Computed values

At the r2SCAN level, Fe4PdP in P-3m1 shows a density of 8.16 g/cm³, an energy above competing phases of 177 meV/atom, a cohesive energy of 4.41 eV/atom and a states at Fermi level of 0.43 per eV per atom. According to r2SCANh, LuHfSbO₆ in P3̄1c has a theoretical least direct gap of 5.22 eV, a theoretical band gap with spin-orbit coupling of 5.21 eV, a density of 8.25 g/cm³ and an energy above competing phases of 82 meV/atom.